Crystal & Case & Method & Remark & Shortest bond length Mo-Mo [Å] & Longest bond length Mo-Mo [Å] & Shortest bond length Mo-C (to the adsorbate) [Å] & Longest bond length Mo-C (to the adsorbate) [Å] & Bond length Mo-Mo (to the adsorbate) [Å] \\
\hline
bare Mo(110) & surface Mo atom (bonded to 10 Mo, and to 2 C and Mo of the adsorbate; 0.2 Å above the adsorbate-free surface's top heavy atom; one of 3 alike) beside intact adsorbed Mo(C6H6)2, coverage 0.89 per nm² & r2SCAN+rVV10 & partly dissociated, with a bond stretched by over 18% & 2.67 & 3.40 & 2.51 & 2.52 & 2.62 \\